Relaxed structures from a DFT study of NO adsorbed on Ru(0001) precovered with 9.8 CO per nm²

They can include metastable forms and reference structures, such as a clean host or a free molecule. Learned potentials proposed many of the starting structures, and made any amorphous part.

A slab (C10NO11Ru64), relaxed in rev-vdW-DF2 with the first 32 atoms held:
86
Lattice="10.8425 0 0 -5.4212 9.3898 0 0 0 22.5" pbc="T T F"
Ru 0 1.565 6
Ru 2.711 1.565 6
Ru 5.421 1.565 6
Ru 8.132 1.565 6
Ru -1.355 3.912 6
Ru 1.355 3.912 6
Ru 4.066 3.912 6
Ru 6.777 3.912 6
Ru -2.711 6.26 6
Ru 0 6.26 6
Ru 2.711 6.26 6
Ru 5.421 6.26 6
Ru -4.066 8.607 6
Ru -1.355 8.607 6
Ru 1.355 8.607 6
Ru 4.066 8.607 6
Ru 1.355 0.783 8.138
Ru 4.066 0.783 8.138
Ru 6.777 0.783 8.138
Ru 9.487 0.783 8.138
Ru 0 3.13 8.138
Ru 2.711 3.13 8.138
Ru 5.421 3.13 8.138
Ru 8.132 3.13 8.138
Ru -1.355 5.477 8.138
Ru 1.355 5.477 8.138
Ru 4.066 5.477 8.138
Ru 6.777 5.477 8.138
Ru -2.711 7.825 8.138
Ru 0 7.825 8.138
Ru 2.711 7.825 8.138
Ru 5.421 7.825 8.138
Ru 0.02 1.569 10.248
Ru 2.707 1.571 10.249
Ru 5.435 1.567 10.25
Ru 8.117 1.569 10.248
Ru -1.347 3.914 10.233
Ru 4.073 3.91 10.245
Ru 2.732 6.26 10.247
Ru 5.407 6.261 10.248
Ru -4.056 8.602 10.244
Ru 1.357 8.602 10.243
Ru 4.073 8.588 10.24
Ru 1.361 3.898 10.258
Ru 6.783 3.897 10.258
Ru -2.69 6.261 10.263
Ru -0.01 6.263 10.265
Ru -1.348 8.586 10.259
Ru 9.489 0.778 12.327
Ru 4.069 0.748 12.363
Ru 1.361 0.801 12.424
Ru 6.78 0.801 12.423
Ru 0.025 3.115 12.423
Ru 2.692 3.116 12.417
Ru 5.448 3.111 12.428
Ru 8.117 3.113 12.422
Ru -1.352 5.506 12.389
Ru 1.356 5.492 12.359
Ru 4.068 5.492 12.395
Ru 6.785 5.495 12.356
Ru -2.674 7.802 12.359
Ru -0.034 7.801 12.36
Ru 2.737 7.806 12.432
Ru 5.405 7.806 12.429
N -1.349 3.91 13.733
C 1.378 2.353 13.949
C 4.089 3.846 13.869
C 1.466 8.644 13.854
C -4.159 8.66 13.856
C 6.715 2.381 13.956
C 4.053 7.161 13.958
C 4.067 0.687 14.283
C 9.482 0.847 14.255
C 1.309 5.518 14.28
C 6.832 5.53 14.277
O -1.354 4.025 14.94
O 4.063 3.931 15.048
O -3.973 8.561 15.021
O 1.26 8.557 15.017
O 1.36 2.357 15.128
O 6.77 2.365 15.132
O 4.068 7.082 15.132
O 4.066 0.674 15.43
O 9.478 0.886 15.401
O 1.288 5.52 15.427
O 6.852 5.536 15.424

A slab (C10NO11Ru64), relaxed in rev-vdW-DF2 with the first 32 atoms held:
86
Lattice="10.8425 0 0 -5.4212 9.3898 0 0 0 22.5" pbc="T T F"
Ru 0 1.565 6
Ru 2.711 1.565 6
Ru 5.421 1.565 6
Ru 8.132 1.565 6
Ru -1.355 3.912 6
Ru 1.355 3.912 6
Ru 4.066 3.912 6
Ru 6.777 3.912 6
Ru -2.711 6.26 6
Ru 0 6.26 6
Ru 2.711 6.26 6
Ru 5.421 6.26 6
Ru -4.066 8.607 6
Ru -1.355 8.607 6
Ru 1.355 8.607 6
Ru 4.066 8.607 6
Ru 1.355 0.783 8.138
Ru 4.066 0.783 8.138
Ru 6.777 0.783 8.138
Ru 9.487 0.783 8.138
Ru 0 3.13 8.138
Ru 2.711 3.13 8.138
Ru 5.421 3.13 8.138
Ru 8.132 3.13 8.138
Ru -1.355 5.477 8.138
Ru 1.355 5.477 8.138
Ru 4.066 5.477 8.138
Ru 6.777 5.477 8.138
Ru -2.711 7.825 8.138
Ru 0 7.825 8.138
Ru 2.711 7.825 8.138
Ru 5.421 7.825 8.138
Ru -0.015 1.563 10.246
Ru -1.359 3.903 10.246
Ru 1.371 3.904 10.242
Ru 6.787 3.909 10.246
Ru 0.006 6.268 10.246
Ru 2.705 6.274 10.246
Ru 5.427 6.251 10.244
Ru -4.056 8.607 10.244
Ru -1.347 8.601 10.246
Ru 1.355 8.591 10.25
Ru 2.724 1.58 10.258
Ru 5.418 1.567 10.256
Ru 8.146 1.574 10.25
Ru 4.06 3.893 10.258
Ru -2.713 6.261 10.254
Ru 4.059 8.611 10.267
Ru 1.349 0.811 12.362
Ru 4.064 0.813 12.425
Ru 6.802 0.768 12.377
Ru 9.476 0.79 12.366
Ru -0.032 3.11 12.41
Ru 2.712 3.129 12.354
Ru 5.394 3.116 12.425
Ru 8.135 3.117 12.356
Ru -1.356 5.478 12.364
Ru 1.356 5.515 12.41
Ru 4.038 5.469 12.362
Ru 6.772 5.518 12.437
Ru -2.747 7.808 12.437
Ru 0.012 7.829 12.355
Ru 2.699 7.831 12.365
Ru 5.451 7.808 12.423
C 6.727 3.908 13.838
C 4.135 8.567 13.819
C -1.376 8.652 13.838
C 4.189 2.276 13.933
N 6.75 7.057 13.884
C 1.444 0.725 14.276
C 6.859 0.734 14.295
C -0.349 2.957 14.281
C 4.158 5.427 14.276
C -1.542 5.585 14.267
C 1.33 5.878 14.279
O 6.888 3.832 15.012
O -1.23 8.551 15.012
O 4.029 8.629 15
O 4.017 2.375 15.096
O 6.73 7.069 15.085
O 1.505 0.647 15.421
O 6.876 0.724 15.443
O -0.533 2.867 15.417
O 4.255 5.413 15.421
O -1.661 5.654 15.408
O 1.317 6.088 15.414

A slab (C10NO11Ru64), relaxed in rev-vdW-DF2 with the first 32 atoms held:
86
Lattice="10.8425 0 0 -5.4212 9.3898 0 0 0 22.5" pbc="T T F"
Ru 0 1.565 6
Ru 2.711 1.565 6
Ru 5.421 1.565 6
Ru 8.132 1.565 6
Ru -1.355 3.912 6
Ru 1.355 3.912 6
Ru 4.066 3.912 6
Ru 6.777 3.912 6
Ru -2.711 6.26 6
Ru 0 6.26 6
Ru 2.711 6.26 6
Ru 5.421 6.26 6
Ru -4.066 8.607 6
Ru -1.355 8.607 6
Ru 1.355 8.607 6
Ru 4.066 8.607 6
Ru 1.355 0.783 8.138
Ru 4.066 0.783 8.138
Ru 6.777 0.783 8.138
Ru 9.487 0.783 8.138
Ru 0 3.13 8.138
Ru 2.711 3.13 8.138
Ru 5.421 3.13 8.138
Ru 8.132 3.13 8.138
Ru -1.355 5.477 8.138
Ru 1.355 5.477 8.138
Ru 4.066 5.477 8.138
Ru 6.777 5.477 8.138
Ru -2.711 7.825 8.138
Ru 0 7.825 8.138
Ru 2.711 7.825 8.138
Ru 5.421 7.825 8.138
Ru 2.723 1.549 10.247
Ru 5.417 1.557 10.23
Ru 1.346 3.923 10.241
Ru 4.081 3.913 10.242
Ru 0.007 6.242 10.239
Ru 5.422 6.241 10.231
Ru -4.05 8.608 10.247
Ru -1.36 8.617 10.246
Ru 1.367 8.609 10.243
Ru 4.054 8.611 10.234
Ru 0.018 1.569 10.254
Ru 8.139 1.558 10.277
Ru -1.329 3.918 10.252
Ru 6.776 3.913 10.277
Ru -2.692 6.266 10.252
Ru 2.722 6.257 10.269
Ru 8.103 3.112 12.346
Ru 5.404 7.813 12.333
Ru 9.463 0.73 12.417
Ru 1.374 0.769 12.415
Ru 4.048 0.768 12.406
Ru 6.792 0.764 12.428
Ru 0.031 3.115 12.437
Ru 2.688 3.14 12.358
Ru 5.415 3.15 12.421
Ru -1.358 5.506 12.437
Ru 1.364 5.483 12.352
Ru 4.061 5.471 12.391
Ru 6.724 5.476 12.417
Ru -2.705 7.841 12.415
Ru 0 7.795 12.36
Ru 2.708 7.82 12.385
N -1.34 3.913 13.636
C 2.748 6.256 13.829
C 0.032 1.422 13.883
C 5.472 1.577 13.883
C -2.814 6.335 13.886
C -2.734 9.383 13.939
C 8.114 0.301 13.978
C 5.654 4.557 13.97
C 2.666 3.153 14.28
C -0.001 7.765 14.281
C 5.368 7.793 14.26
O 8.727 3.468 14.515
O 2.648 6.227 15.01
O 8.124 0.184 15.146
O 0.019 1.511 15.061
O 5.413 1.564 15.062
O 5.561 4.603 15.14
O -2.751 6.298 15.065
O -2.708 9.388 15.116
O 2.667 3.152 15.427
O -0.004 7.763 15.428
O 5.351 7.785 15.406

A slab (C10NO11Ru64), relaxed in rev-vdW-DF2 with the first 32 atoms held:
86
Lattice="10.8425 0 0 -5.4212 9.3898 0 0 0 22.5" pbc="T T F"
Ru 0 1.565 6
Ru 2.711 1.565 6
Ru 5.421 1.565 6
Ru 8.132 1.565 6
Ru -1.355 3.912 6
Ru 1.355 3.912 6
Ru 4.066 3.912 6
Ru 6.777 3.912 6
Ru -2.711 6.26 6
Ru 0 6.26 6
Ru 2.711 6.26 6
Ru 5.421 6.26 6
Ru -4.066 8.607 6
Ru -1.355 8.607 6
Ru 1.355 8.607 6
Ru 4.066 8.607 6
Ru 1.355 0.783 8.138
Ru 4.066 0.783 8.138
Ru 6.777 0.783 8.138
Ru 9.487 0.783 8.138
Ru 0 3.13 8.138
Ru 2.711 3.13 8.138
Ru 5.421 3.13 8.138
Ru 8.132 3.13 8.138
Ru -1.355 5.477 8.138
Ru 1.355 5.477 8.138
Ru 4.066 5.477 8.138
Ru 6.777 5.477 8.138
Ru -2.711 7.825 8.138
Ru 0 7.825 8.138
Ru 2.711 7.825 8.138
Ru 5.421 7.825 8.138
Ru 8.147 1.565 10.248
Ru -1.351 3.895 10.242
Ru 1.362 3.908 10.241
Ru 6.778 3.903 10.243
Ru -2.719 6.264 10.241
Ru 0.017 6.265 10.241
Ru 5.432 6.261 10.247
Ru -4.062 8.598 10.248
Ru -1.346 8.611 10.243
Ru 1.362 8.594 10.248
Ru 4.071 8.604 10.244
Ru -0.009 1.565 10.253
Ru 2.73 1.566 10.258
Ru 5.413 1.57 10.261
Ru 4.075 3.895 10.257
Ru 2.706 6.267 10.252
Ru -1.348 5.473 12.329
Ru 1.379 0.803 12.363
Ru 4.067 0.821 12.358
Ru 6.76 0.792 12.364
Ru 9.484 0.805 12.409
Ru -0.019 3.115 12.428
Ru 2.742 3.111 12.356
Ru 5.388 3.109 12.357
Ru 8.151 3.115 12.423
Ru 4.06 5.446 12.362
Ru 1.358 5.499 12.426
Ru 6.777 5.517 12.435
Ru -2.744 7.804 12.436
Ru 0.022 7.814 12.423
Ru 2.689 7.815 12.412
Ru 5.458 7.803 12.421
C 6.872 3.949 13.848
C -1.341 8.505 13.848
C 1.278 3.956 13.853
N 6.772 7.044 13.883
C 4.091 8.585 13.861
C -1.356 2.364 13.95
C 1.352 7.042 13.951
C 1.414 0.81 14.283
C 6.722 0.814 14.285
C 4.071 5.409 14.282
C -1.36 5.482 14.257
O 1.458 3.853 15.019
O 6.679 3.866 15.014
O 4.088 8.596 15.045
O -1.365 8.712 15.014
O 9.486 2.345 15.128
O 1.36 7.043 15.129
O 6.773 7.042 15.083
O 1.418 0.8 15.43
O 6.715 0.818 15.432
O 4.081 5.408 15.429
O -1.375 5.49 15.404

A slab (C10NO11Ru64), relaxed in rev-vdW-DF2 with the first 32 atoms held:
86
Lattice="10.8425 0 0 -5.4212 9.3898 0 0 0 22.5" pbc="T T F"
Ru 0 1.565 6
Ru 2.711 1.565 6
Ru 5.421 1.565 6
Ru 8.132 1.565 6
Ru -1.355 3.912 6
Ru 1.355 3.912 6
Ru 4.066 3.912 6
Ru 6.777 3.912 6
Ru -2.711 6.26 6
Ru 0 6.26 6
Ru 2.711 6.26 6
Ru 5.421 6.26 6
Ru -4.066 8.607 6
Ru -1.355 8.607 6
Ru 1.355 8.607 6
Ru 4.066 8.607 6
Ru 1.355 0.783 8.138
Ru 4.066 0.783 8.138
Ru 6.777 0.783 8.138
Ru 9.487 0.783 8.138
Ru 0 3.13 8.138
Ru 2.711 3.13 8.138
Ru 5.421 3.13 8.138
Ru 8.132 3.13 8.138
Ru -1.355 5.477 8.138
Ru 1.355 5.477 8.138
Ru 4.066 5.477 8.138
Ru 6.777 5.477 8.138
Ru -2.711 7.825 8.138
Ru 0 7.825 8.138
Ru 2.711 7.825 8.138
Ru 5.421 7.825 8.138
Ru 0.005 1.562 10.24
Ru 5.432 1.566 10.241
Ru 1.35 3.912 10.248
Ru 0.006 6.243 10.238
Ru -2.707 6.25 10.24
Ru 2.721 6.253 10.246
Ru -4.05 8.61 10.25
Ru -1.367 8.614 10.239
Ru 1.373 8.611 10.237
Ru 4.063 8.612 10.248
Ru 2.716 1.55 10.25
Ru 8.139 1.569 10.262
Ru -1.355 3.903 10.262
Ru 4.085 3.913 10.256
Ru 6.79 3.905 10.271
Ru 5.43 6.242 10.256
Ru 5.42 3.171 12.349
Ru 6.74 5.457 12.348
Ru 0.004 7.822 12.325
Ru 1.383 0.766 12.424
Ru 4.05 0.766 12.425
Ru 6.798 0.756 12.417
Ru 9.473 0.761 12.397
Ru 2.734 3.142 12.36
Ru 0.013 3.152 12.397
Ru -1.321 5.471 12.419
Ru 1.346 5.465 12.41
Ru 4.093 5.462 12.356
Ru -2.704 7.846 12.424
Ru 2.716 7.84 12.412
Ru 5.423 7.797 12.359
Ru 8.103 3.146 12.555
C 5.433 1.462 13.837
C -2.613 6.297 13.837
C 2.655 6.294 13.838
C 8.105 0.068 13.938
C 0.035 1.539 13.86
C -0.087 4.687 13.939
C 2.675 0.026 13.955
C 2.757 3.168 14.28
N 8.089 3.152 14.333
C -0.002 7.827 14.254
C 5.418 7.763 14.279
O -0.017 1.575 15.042
O 5.437 1.724 14.994
O -2.84 6.168 14.995
O 2.802 6.207 15.011
O 2.705 0.005 15.133
O 8.132 0.04 15.117
O -0.041 4.673 15.117
O 2.756 3.176 15.427
O -0.005 7.829 15.4
O 5.412 7.759 15.426
O 8.084 3.152 15.486
